Computed values

* zinc-blende SiGe (F-43m), B on Ge's site next to interstitial H, an ordered alloy, in its lowest form at each charge: HSE06 (remark: not checked against measurements) lowest principal value of the elastic dipole (positive if it expands the crystal) (charge 0) -7.5 eV, middle principal value of the elastic dipole (positive if it expands the crystal) (charge 0) -7.5 eV, highest principal value of the elastic dipole (positive if it expands the crystal) (charge 0) -1.2 eV
* amorphous Si3N4 with 4.3 NH2 and 4.3 NH per nm², reaction N-H* + SiMe2(C2H4CF3)(NMe2) → N-SiMe2(C2H4CF3)* + HNMe2 (SiMe2(C2H4CF3)(NMe2) = (dimethylamino)dimethyl(3,3,3-trifluoropropyl)silane), 1.16 nm² cell, gas at 10 Pa: transition-state theory on ωB97M-V//r2SCAN+rVV10 (remark: r2SCAN+rVV10 missed its lab check on sticking probabilities; its edge-sharing tetrahedra may be unusually reactive; one patch of a glass that a learned potential made; the slab has a lower form) Arrhenius activation energy of the reaction from the adsorbed state (250 °C) 1.41 eV, log10 of the rate constant of the reaction from the adsorbed state in s⁻¹ (250 °C) -2.6, log10 of the reverse rate constant in s⁻¹ (250 °C) -3.9, log10 of the reaction probability per collision (250 °C) -13.1
* adsorbate-free Si(001)-(2×1), reaction Sn (adatom) + Si (top layer) → Sn (top layer) + Si (adatom) (an adatom's exchange into the top layer), 2.36 nm² cell: RPBE//r2SCAN+rVV10 (remark: not checked against measurements; a bare dimer is flat rather than buckled in some state; a structure isn't fully relaxed; its electronic state is in doubt) activation barrier 1.21 eV, reverse barrier 0.96 eV, overall barrier (largest rise from any state to a later one) 1.21 eV
* non-crystalline In–Ga–Zn oxide with [In]:[Ga]:[Zn] = 3:1:2, O atom (bonded to 2 In, 1 Ga and 1 Zn at 2.05 to 2.17 Å), defect-free, quenched sample 5: r2SCAN (remark: such values missed their lab check; a learned potential made the glass) quadrupole coupling C_Q of ¹⁷O 2.64 MHz, field-gradient asymmetry η 0.25
* the reaction Hacac* → acac* + H* on Al/Rh-terminated RhAl(110), Hacac: acetylacetone (enol), acac: acetylacetonate: rev-vdW-DF2 (remark: this method missed its lab check) activation barrier from the adsorbed reactant 0.37 eV, energy of the transition state relative to the gas-phase reactant -0.83 eV
* amorphous In-Ga-Zn oxide (In:Ga:Zn = 2:3:1), O atom (bonded to 1 In, 2 Ga and 1 Zn at 1.92 to 2.43 Å), defect-free, quenched sample 1: r2SCAN with semicore states (remark: such values missed their lab check; a learned potential made the glass) quadrupole coupling C_Q of ¹⁷O 3.58 MHz
* alpha-quartz SiO2 (P3221), interstitial Ir, net spin 1 μB at charge +2 and 2 μB at charge +1, in a metastable form at charge +1: r2SCAN (remark: a lower electronic state was found; such barriers missed their lab check, and real ones can be far lower) Marcus capture barrier (electron capture at charge +2) 1.60 eV, classical capture barrier from the configuration-coordinate curves (hole capture at charge +1) 0.03 eV, Marcus capture barrier (hole capture at charge +1) 0.00 eV
* amorphous InGaZnO4 quenched at 270 K/ps, O atom (bonded to 2 In, 1 Ga and 1 Zn; 3.20 Å from the defect) at interstitial H (charge -1; as a hydroxyl; nearest metals Zn at 2.6 Å, Zn at 2.7 Å, Zn at 2.8 Å, In at 2.9 Å and In at 3.3 Å): r2SCAN (remark: such values missed their lab check; a learned potential made the glass; metals trap two of the electrons, and in HSE06 such forms are almost never as stable as charge +1; includes a lasting rearrangement of the glass; the sign means little, as η is near 1) quadrupole coupling C_Q of ¹⁷O -1.15 MHz, field-gradient asymmetry η 0.94
* amorphous Al2O3 with 7.2 OH/nm², reaction ZnEt2 → ZnEt* + Et* (ZnEt2 = diethylzinc), 1.11 nm² cell, gas at 10 Pa: transition-state theory on ωB97M-V//r2SCAN+rVV10 (remark: r2SCAN+rVV10 missed its lab check on sticking probabilities; a higher saddle may lie on the way; a lower path may exist; one patch of a glass that a learned potential made; other bonds change too; the product can fall back, so it assumes a further step that takes 1 s; the product is barely a minimum; the slab has a lower form; with estimated vibrations) log10 of the net rate per site in s⁻¹, ignoring competing reactions (150 °C) -15.8, log10 of the net rate per site in s⁻¹, ignoring competing reactions (250 °C) -15.4, log10 of the net rate per site in s⁻¹, ignoring competing reactions (350 °C) -15.2, log10 of the net rate per site in s⁻¹, ignoring competing reactions (450 °C) -15.1
* Pca2₁ ZrO2 with 6.25% Ti on the cation sites, (111) film at -3% biaxial strain, one quasi-random Zr30Ti2O64 cell, single domain, axis 1 the long one and 3 along the polarization as counted from fluorite: r2SCAN+rVV10 clamped-ion piezoelectric constant e33 0.67 C/m², internal-strain part of the piezoelectric constant e33 -3.44 C/m², clamped-ion elastic constant C33 450 GPa
* pristine Cu(111), one impact of a neutral 50 eV Ar atom, incident along the normal, aimed at a point 0.1 Å from the highest Cu atom, on a line that passes 0.10 Å from Cu at the top and 1.36 Å from Cu 2.1 Å below the top, slab at 0 K, at the moment of the greatest force on the projectile: r2SCAN (remark: not checked against measurements; one trajectory, not a mean) potential energy (relative to the slab at rest and the projectile far away) 31.79 eV
* a free-standing (111) film of 2 cation layers cut from polar orthorhombic (Pca21) Hf0.5Zr0.5O2, polar axis c, Hf and Zr in alternate planes, bare: r2SCAN on r2SCAN+rVV10 geometries (remark: not checked against measurements) energy of the crystal that it was cut from relative to the bulk monoclinic (P21/c) phase 54.6 meV per cation, vacuum level at the polarization's positive face minus that at its negative face -0.76 eV
* reaction Co(EtCp)2* + H* → Co(EtCp)* + EtCpH* on Al/Co-terminated CoAl(110), EtCpH: 1-ethylcyclopentadiene: RPBE//rev-vdW-DF2 (remark: DFT didn't follow the whole path) activation barrier from the separately adsorbed reactants 1.22 eV
* O_i defect in amorphous In-Zn oxide, cation ratio In:Zn = 1:5, at a site where it rests at charge 0 as a peroxide ion, with O bonded to Zn at 1.99 Å, Zn at 2.01 Å, Zn at 2.30 Å, and O bonded to Zn at 1.96 Å, Zn at 2.05 Å, Fermi level at the conduction band minimum, against ½O2: HSE06 (relaxed in HSE06) (remark: a learned potential made the glass; not checked against measurements, and a related check on crystals missed; one site in one model) formation energy (charge 0) 0.85 eV, formation energy (charge -1) 0.90 eV, formation energy (charge -2) 0.10 eV
* NiF2 on δ-Ni2Si(100), Ni-terminated, in the b < a < c axis setting: detailed balance with unit sticking on optB88-vdW//rev-vdW-DF2 (remark: the same calculation in rev-vdW-DF2 missed its lab check on binding energies; a pose with a barely broken bond is lower; some starts fell apart, so it may be short-lived) log10 of the desorption rate constant in s⁻¹ (200 °C) -13.1, log10 of the desorption rate constant in s⁻¹ (300 °C) -8.0, log10 of the desorption rate constant in s⁻¹ (400 °C) -4.4
* hexagonal Zr (P6_3/mmc), one hydrogen atom captured by a single vacancy, H next to 3 Zr: r2SCAN Bader charge of H -0.74 e, Bader volume of H 8.7 Å³